First-principles data

Q: What does LAK on r2SCAN geometries give for an O atom (bonded to 2 Ga and 2 Zn at 1.84 to 2.09 Å) in amorphous phase of In-Ga-Zn-O with 3:2:1 cation stoichiometry (quenched structure 1, no defects) (remark: such values missed their lab check; a learned potential made the glass)?
A: The quadrupole coupling C_Q of ¹⁷O is -2.33 MHz.

Task: estimate the LAK on r2SCAN geometries result for an O atom (bonded to 1 In, 1 Ga and 1 Zn at 1.81 to 2.05 Å) in amorphous InGaZnO4 of low density (4.75 g/cm³) (defect-free, quenched sample 8) (remark: such values missed their lab check; a learned potential made the glass).
Answer: quadrupole coupling C_Q of ¹⁷O 5.55 MHz

Q: What does r2SCAN with semicore states give for an O atom (bonded to 3 In and 1 Ga at 2.00 to 2.41 Å) in amorphous phase of In-Ga-Zn-O with 10:1:1 cation stoichiometry (quenched structure 2, no defects) (remark: such values missed their lab check; a learned potential made the glass)?
A: The quadrupole coupling C_Q of ¹⁷O is 2.70 MHz.

Task: estimate the r2SCAN with semicore states result for an O atom (bonded to 2 In and 1 Ga at 1.87 to 2.19 Å) in amorphous phase of In-Ga-Zn-O with 2:1:1 cation stoichiometry (quenched structure 2, no defects) (remark: such values missed their lab check; a learned potential made the glass).
Answer: quadrupole coupling C_Q of ¹⁷O 5.43 MHz